crystal, symmetry, system, theory, remark, electron affinity χ [eV]
MnCrAl2O4Cl4, Fmm2, "sheet, 1 layer", r²SCAN+rVV10, doubtful, 6.03